Relaxed structures from a DFT study of interstitial H at the In core of the perfect 60° dislocation in InP (F-43m)

They can include metastable forms and reference structures, such as a clean host or a free molecule. Learned potentials proposed many of the starting structures, and made any amorphous part.

The defect in the dipole's cell (HIn288P288, charge +3, net moment 2 μB), relaxed in r2SCAN:
577
Lattice="19.6787 -20.5315 -0.9592 23.5939 20.5315 0.4259 0 0 16.707" pbc="T T T"
P 23.898 -3.851 -0.055
In 19.041 -2.971 -0.064
P 16.692 -3.869 0.043
In 26.297 -2.988 -0.041
P 21.698 -7.256 0.126
P 29.08 -7.186 0.137
In 24.101 -6.41 0.095
P 31.568 -3.558 0.071
P 21.531 -17.528 0.211
In 23.979 -16.649 0.2
P 24.139 -14.086 0.224
In 26.58 -13.255 0.232
P 26.638 -10.67 0.194
In 21.771 -9.816 0.202
In 29.069 -9.8 0.222
In 16.902 -6.416 0.208
In 31.504 -6.221 0.191
P 11.459 -0.681 0.222
In 16.822 -16.676 0.272
P 16.954 -14.126 0.338
In 19.346 -13.238 0.262
P 19.374 -10.682 0.261
In 14.625 -9.872 0.39
P 14.556 -7.341 0.39
In 12.068 -3.136 0.43
In 34.197 -2.846 0.438
P 12.241 -10.713 0.535
In 9.816 -6.643 0.64
P 42.186 -0.463 0.595
In 37.502 0.453 0.625
P 35.018 -0.393 0.709
P 7.402 -7.341 0.761
P 9.804 -4.148 0.798
P 38.013 2.968 0.776
In 5.339 -2.939 0.914
In 35.857 7.303 0.893
In 33.449 4.075 0.954
P 33.44 6.577 1.006
P 6.026 -0.449 1.117
In 8.511 0.412 1.1
In 1.36 0.471 1.105
P 31.098 3.175 1.073
In 31.009 10.671 1.105
P 9.21 2.898 1.191
In 28.657 7.344 1.177
P 28.614 9.868 1.207
In 11.784 3.629 1.296
P 11.771 6.264 1.273
P 26.308 6.421 1.307
In 14.188 7.22 1.33
P 14.206 9.832 1.265
P 21.484 9.814 1.347
In 16.647 10.67 1.336
In 23.882 10.688 1.309
P 23.947 13.245 1.348
P 16.726 13.255 1.34
In 26.339 14.144 1.295
In 26.441 3.879 1.364
P 19.115 6.397 1.391
In 21.522 7.254 1.375
In 19.181 14.079 1.377
P 26.537 16.696 1.389
P 14.922 -0.53 1.549
P 16.858 2.968 1.461
P 24.101 2.961 1.474
In 19.27 3.836 1.482
P 19.478 16.637 1.5
In 21.923 17.549 1.461
In 17.282 0.423 1.647
P 22.147 -0.46 1.728
P 29.319 -0.414 1.721
In 24.514 0.431 1.713
P 20.261 -3.848 2.043
In 22.641 -2.986 2.006
P 27.67 -3.8 2.06
In 15.505 -3.001 2.123
In 30.111 -2.887 2.114
In 31.421 0.86 2.05
P 25.366 -7.242 2.191
In 20.479 -6.4 2.208
In 27.785 -6.376 2.209
P 17.947 -17.568 2.35
In 20.362 -16.653 2.302
P 20.524 -14.097 2.345
In 22.938 -13.227 2.311
P 22.987 -10.663 2.29
P 30.273 -10.715 2.324
In 25.406 -9.816 2.274
P 18.101 -7.273 2.295
P 32.723 -7.152 2.301
In 15.808 -13.242 2.436
In 18.185 -9.823 2.353
P 15.808 -10.704 2.47
In 13.365 -6.539 2.491
In 35.195 -6.383 2.459
P 13.241 -4.014 2.48
P 35.392 -3.803 2.513
In 11.041 -9.925 2.64
In 37.917 -2.983 2.581
P 11.007 -7.415 2.711
P 38.584 -0.482 2.702
In 41.04 0.436 2.678
In 34.051 0.692 2.844
In 6.267 -6.468 2.866
In 8.732 -3.236 2.902
In 36.955 3.925 2.878
P 6.338 -3.928 2.984
P 34.563 3.17 3.015
P 37.014 6.449 2.965
In 32.253 7.37 3.11
P 9.442 -0.758 3.225
P 2.478 -0.429 3.194
In 4.933 0.477 3.215
P 5.485 3.001 3.248
In 29.915 4.042 3.172
P 32.211 9.881 3.178
In 7.985 3.804 3.275
P 8.105 6.384 3.286
P 29.865 6.548 3.252
In 10.562 7.2 3.342
In 27.439 10.71 3.309
In 12.998 10.754 3.335
P 13.139 2.915 3.434
P 15.456 6.395 3.436
In 25.111 7.277 3.399
P 17.863 9.819 3.43
P 25.061 9.824 3.391
In 20.287 10.665 3.44
P 27.467 13.248 3.37
In 22.784 14.107 3.447
In 13.684 0.416 3.546
P 27.642 3.01 3.455
In 15.585 3.824 3.522
In 22.893 3.844 3.549
P 22.732 6.395 3.465
In 17.885 7.247 3.471
P 20.366 13.229 3.465
P 23.04 16.662 3.542
In 25.452 17.589 3.501
P 20.511 2.972 3.588
P 18.534 -0.452 3.774
P 25.746 -0.47 3.833
In 20.91 0.433 3.782
In 28.063 0.501 3.767
P 11.47 -0.852 3.911
P 23.918 -3.846 4.111
In 19.044 -2.971 4.111
In 26.329 -2.987 4.11
P 16.704 -3.881 4.218
P 21.703 -7.255 4.3
P 29.083 -7.184 4.313
In 24.107 -6.407 4.266
P 31.572 -3.563 4.259
P 21.522 -17.529 4.385
In 16.817 -16.681 4.447
In 23.971 -16.646 4.375
P 24.136 -14.084 4.399
In 26.578 -13.251 4.406
In 19.345 -13.238 4.438
P 19.375 -10.681 4.437
P 26.639 -10.667 4.369
In 21.773 -9.815 4.376
In 29.07 -9.797 4.397
In 16.902 -6.426 4.383
In 31.507 -6.219 4.366
P 16.954 -14.13 4.512
In 14.622 -9.87 4.57
P 14.552 -7.339 4.574
In 12.039 -3.256 4.591
In 34.203 -2.885 4.597
P 12.24 -10.718 4.711
In 9.806 -6.656 4.818
P 42.156 -0.466 4.759
In 37.489 0.443 4.796
P 7.392 -7.349 4.938
P 35.017 -0.414 4.878
P 38.011 2.96 4.95
P 9.751 -4.158 4.977
In 5.37 -2.939 5.103
In 33.448 4.068 5.123
In 35.856 7.298 5.067
P 31.093 3.176 5.247
P 33.439 6.571 5.181
P 6.084 -0.446 5.298
In 1.33 0.472 5.274
In 31.004 10.665 5.283
In 8.588 0.401 5.357
P 9.228 2.903 5.369
In 28.657 7.337 5.356
P 14.205 9.841 5.438
P 28.61 9.861 5.386
In 11.797 3.661 5.505
In 26.441 3.878 5.536
P 11.773 6.284 5.45
P 26.306 6.419 5.484
In 14.194 7.23 5.51
P 21.487 9.809 5.525
In 16.643 10.683 5.509
In 23.885 10.686 5.488
P 23.952 13.242 5.525
P 16.72 13.269 5.511
In 19.17 14.096 5.549
In 26.344 14.143 5.474
P 16.858 2.966 5.638
P 24.1 2.96 5.648
P 19.115 6.395 5.568
In 21.522 7.25 5.553
P 19.402 16.659 5.622
P 26.565 16.694 5.571
In 21.864 17.55 5.617
P 14.9 -0.535 5.71
In 19.271 3.833 5.66
In 17.267 0.419 5.817
P 22.143 -0.461 5.901
P 29.31 -0.414 5.892
In 24.507 0.43 5.883
P 20.255 -3.852 6.215
P 27.66 -3.802 6.234
In 22.633 -2.989 6.162
In 31.42 0.852 6.201
In 15.497 -3.016 6.278
In 30.1 -2.887 6.27
P 25.363 -7.245 6.366
In 20.477 -6.403 6.38
In 27.782 -6.378 6.38
P 17.945 -17.569 6.527
In 20.361 -16.655 6.479
P 20.523 -14.098 6.521
In 22.937 -13.228 6.488
P 22.986 -10.664 6.466
P 30.272 -10.714 6.5
In 18.184 -9.824 6.529
In 25.406 -9.819 6.45
P 18.099 -7.274 6.473
P 32.722 -7.154 6.481
In 15.807 -13.246 6.61
P 15.808 -10.709 6.644
In 35.193 -6.383 6.637
In 13.36 -6.52 6.673
P 13.225 -3.99 6.675
P 35.383 -3.802 6.705
In 37.909 -2.982 6.749
In 11.042 -9.925 6.815
P 11.007 -7.413 6.886
P 38.585 -0.484 6.876
In 41.04 0.435 6.854
In 6.276 -6.456 7.046
In 34.052 0.69 6.994
In 36.953 3.923 7.047
In 8.767 -3.188 7.108
P 37.012 6.447 7.14
P 6.374 -3.916 7.173
P 34.56 3.166 7.189
P 2.47 -0.43 7.348
In 32.253 7.367 7.285
In 4.923 0.477 7.37
P 5.484 3 7.417
In 7.985 3.81 7.448
In 29.917 4.033 7.352
P 29.867 6.541 7.431
P 32.212 9.879 7.354
P 9.573 -0.751 7.455
P 8.104 6.388 7.458
In 10.562 7.204 7.525
In 27.441 10.714 7.487
In 12.998 10.753 7.511
P 27.476 13.254 7.549
P 13.147 2.864 7.602
P 27.638 3.015 7.63
P 15.455 6.384 7.61
P 22.733 6.394 7.643
In 17.88 7.245 7.646
In 25.112 7.275 7.577
P 17.86 9.82 7.6
P 25.064 9.824 7.57
In 20.284 10.665 7.611
P 20.363 13.23 7.629
In 22.781 14.107 7.618
In 13.612 0.308 7.718
In 15.57 3.807 7.697
In 22.894 3.841 7.727
P 23.026 16.663 7.683
In 25.439 17.588 7.657
P 20.512 2.969 7.765
P 18.526 -0.453 7.945
In 28.048 0.507 7.929
P 25.733 -0.468 8.003
In 20.907 0.429 7.956
In 26.266 -2.993 8.249
P 23.875 -3.858 8.273
In 19.04 -2.973 8.285
In 24.094 -6.416 8.437
P 16.692 -3.871 8.395
P 31.545 -3.561 8.439
In 23.978 -16.651 8.55
P 26.637 -10.672 8.546
P 21.692 -7.261 8.475
P 29.078 -7.19 8.487
In 31.5 -6.221 8.539
P 21.529 -17.529 8.558
In 16.819 -16.678 8.623
P 24.137 -14.088 8.575
In 26.579 -13.257 8.584
In 19.343 -13.24 8.614
P 19.371 -10.685 8.613
In 21.767 -9.82 8.551
In 29.068 -9.804 8.575
In 16.901 -6.418 8.56
P 11.463 -0.681 8.579
P 16.951 -14.128 8.689
In 14.623 -9.874 8.742
P 14.555 -7.343 8.743
In 12.071 -3.137 8.787
In 34.179 -2.846 8.763
P 12.239 -10.717 8.887
P 42.182 -0.464 8.926
In 9.816 -6.644 8.994
P 35.024 -0.4 9.042
In 37.506 0.452 8.968
P 7.402 -7.342 9.116
P 38.009 2.967 9.125
P 9.806 -4.148 9.154
In 35.854 7.299 9.242
In 5.338 -2.94 9.266
In 33.446 4.065 9.297
In 1.357 0.471 9.447
P 31.096 3.158 9.429
P 33.437 6.568 9.357
P 6.025 -0.449 9.468
In 8.51 0.411 9.452
P 9.21 2.897 9.542
In 28.657 7.341 9.531
In 31.009 10.671 9.458
In 11.784 3.628 9.648
P 11.771 6.263 9.622
P 14.208 9.829 9.609
P 28.614 9.865 9.562
In 26.338 14.143 9.647
In 26.441 3.876 9.716
P 19.116 6.396 9.742
P 26.307 6.418 9.662
In 14.189 7.218 9.68
In 21.522 7.253 9.728
P 21.483 9.813 9.699
In 16.645 10.676 9.683
In 23.882 10.687 9.662
P 23.947 13.245 9.698
P 16.722 13.264 9.686
In 19.178 14.081 9.722
P 26.536 16.695 9.739
P 16.859 2.967 9.814
P 24.1 2.959 9.828
In 19.272 3.835 9.835
P 19.452 16.644 9.756
In 21.906 17.55 9.78
P 14.925 -0.531 9.904
In 17.285 0.421 10.002
P 22.143 -0.463 10.08
P 29.286 -0.396 10.059
In 24.507 0.428 10.062
In 22.638 -2.989 10.349
In 29.912 -2.904 10.324
P 20.258 -3.851 10.393
P 27.538 -3.838 10.372
In 31.417 0.833 10.387
P 25.338 -7.262 10.541
In 27.753 -6.41 10.543
In 15.51 -3.002 10.478
P 22.976 -10.672 10.642
In 25.394 -9.833 10.624
P 18.099 -7.274 10.647
P 32.731 -7.17 10.644
In 20.477 -6.403 10.558
P 17.955 -17.563 10.699
In 20.369 -16.653 10.652
P 20.522 -14.098 10.696
In 22.935 -13.234 10.663
P 30.271 -10.725 10.676
In 18.184 -9.823 10.705
In 15.808 -13.241 10.787
P 15.806 -10.704 10.822
In 13.367 -6.541 10.844
In 35.21 -6.414 10.828
P 13.245 -4.016 10.835
P 35.469 -3.819 10.813
In 38.029 -2.982 10.882
In 11.042 -9.927 10.992
P 38.618 -0.469 11.043
In 41.071 0.441 11.019
P 11.008 -7.416 11.064
In 34.065 0.693 11.15
In 6.265 -6.467 11.219
In 36.951 3.93 11.221
P 6.335 -3.927 11.338
In 8.73 -3.235 11.256
P 37.012 6.453 11.316
P 34.558 3.171 11.367
P 2.473 -0.429 11.54
In 29.915 4.037 11.523
In 32.253 7.367 11.46
P 32.211 9.879 11.531
P 9.441 -0.757 11.577
In 4.93 0.476 11.565
P 5.483 2.999 11.599
In 7.984 3.8 11.627
P 8.103 6.378 11.638
P 29.866 6.544 11.605
In 10.561 7.192 11.693
P 25.061 9.825 11.745
In 13.003 10.732 11.681
In 27.438 10.711 11.662
P 27.466 13.25 11.723
P 13.139 2.914 11.787
P 27.641 3.01 11.811
P 15.456 6.394 11.788
P 22.732 6.395 11.82
In 17.885 7.245 11.821
In 25.111 7.276 11.754
P 17.864 9.818 11.775
In 20.287 10.667 11.79
P 20.369 13.234 11.809
In 22.787 14.111 11.795
In 25.444 17.59 11.844
In 13.685 0.415 11.899
P 20.513 2.97 11.942
In 15.586 3.822 11.875
In 22.894 3.843 11.905
P 23.026 16.668 11.871
P 18.537 -0.453 12.13
In 20.914 0.431 12.139
In 28.048 0.5 12.124
P 25.735 -0.471 12.19
P 11.47 -0.852 12.262
P 23.892 -3.854 12.467
P 31.053 -3.774 12.538
H 32.356 -3.199 12.487
In 19.053 -2.971 12.468
In 26.291 -2.989 12.467
In 24.098 -6.413 12.621
P 16.711 -3.88 12.574
P 21.523 -17.53 12.738
In 23.971 -16.653 12.729
P 26.614 -10.693 12.723
In 21.771 -9.816 12.73
P 21.695 -7.257 12.654
P 29.016 -7.247 12.664
In 16.904 -6.426 12.737
In 31.445 -6.384 12.707
In 16.849 -16.657 12.8
P 24.128 -14.094 12.753
In 26.569 -13.271 12.76
In 19.353 -13.23 12.792
P 19.374 -10.676 12.791
In 29.041 -9.846 12.751
P 16.962 -14.112 12.866
In 14.624 -9.868 12.923
P 14.554 -7.338 12.929
In 12.039 -3.255 12.944
In 35.056 -2.725 13.018
P 12.241 -10.715 13.064
P 42.168 -0.461 13.113
In 9.806 -6.657 13.171
P 35.134 -0.238 13.236
In 37.614 0.519 13.152
P 7.392 -7.348 13.291
P 9.751 -4.158 13.33
P 38.04 3.022 13.304
In 35.857 7.301 13.421
In 5.361 -2.938 13.455
In 33.446 4.074 13.477
P 33.439 6.576 13.534
In 1.339 0.472 13.627
P 31.092 3.182 13.604
In 31.005 10.665 13.635
P 6.078 -0.446 13.651
In 8.584 0.4 13.709
P 9.226 2.901 13.722
In 28.657 7.339 13.708
P 28.61 9.863 13.738
P 11.771 6.28 13.804
P 26.306 6.419 13.838
P 14.206 9.834 13.793
In 23.884 10.69 13.84
In 26.343 14.146 13.826
In 11.795 3.658 13.858
In 26.442 3.878 13.894
P 19.115 6.395 13.92
In 14.193 7.222 13.864
In 21.522 7.252 13.905
P 21.485 9.813 13.877
In 16.649 10.661 13.862
P 16.745 13.249 13.863
P 23.95 13.248 13.877
In 19.193 14.094 13.903
P 26.552 16.699 13.921
P 16.858 2.967 13.992
P 24.101 2.959 14.005
In 19.271 3.833 14.013
P 19.431 16.661 13.974
In 21.894 17.553 13.967
P 14.9 -0.534 14.064
In 17.267 0.42 14.171
P 22.149 -0.462 14.262
P 29.319 -0.4 14.253
In 24.513 0.43 14.251
In 22.643 -2.988 14.536
In 31.444 0.851 14.515
P 20.263 -3.849 14.577
P 27.597 -3.819 14.608
In 15.498 -3.015 14.632
P 25.349 -7.253 14.724
In 20.48 -6.402 14.738
In 27.765 -6.396 14.748
In 29.992 -2.874 14.722
In 20.371 -16.652 14.836
In 22.937 -13.23 14.844
P 22.98 -10.667 14.821
In 25.399 -9.826 14.807
P 18.101 -7.271 14.829
P 32.725 -7.159 14.835
P 17.957 -17.561 14.883
P 20.525 -14.097 14.876
P 30.271 -10.719 14.856
In 18.187 -9.821 14.885
In 15.811 -13.24 14.967
P 15.81 -10.705 14.999
In 13.361 -6.519 15.027
In 35.215 -6.426 14.98
P 13.226 -3.989 15.027
In 11.044 -9.924 15.169
P 11.008 -7.412 15.24
P 35.542 -3.847 15.176
In 38.067 -2.983 15.173
P 38.623 -0.465 15.246
In 41.075 0.443 15.222
In 6.275 -6.456 15.399
In 34.053 0.713 15.391
In 36.958 3.936 15.415
P 6.368 -3.914 15.524
In 8.763 -3.187 15.459
P 34.562 3.187 15.546
P 37.015 6.457 15.496
In 32.255 7.37 15.639
P 2.469 -0.429 15.708
In 4.923 0.476 15.727
In 29.915 4.04 15.709
P 32.213 9.882 15.708
P 9.57 -0.751 15.807
P 5.484 2.999 15.773
In 7.985 3.807 15.804
P 8.103 6.384 15.814
P 29.867 6.548 15.783
In 27.441 10.716 15.839
In 10.561 7.199 15.881
In 25.111 7.278 15.93
P 25.063 9.827 15.922
In 13.002 10.74 15.869
P 27.474 13.256 15.902
P 13.146 2.864 15.956
P 27.641 3.014 15.988
P 15.454 6.385 15.967
P 22.732 6.396 15.996
In 17.882 7.241 16
P 17.863 9.815 15.958
In 20.285 10.665 15.966
P 20.368 13.232 15.989
In 22.786 14.111 15.975
In 25.439 17.59 16.016
In 13.61 0.309 16.07
P 20.512 2.971 16.119
In 15.569 3.807 16.051
In 22.894 3.844 16.081
P 23.023 16.668 16.051
P 18.527 -0.452 16.3
In 20.908 0.43 16.314
In 28.07 0.511 16.31
P 25.753 -0.467 16.369
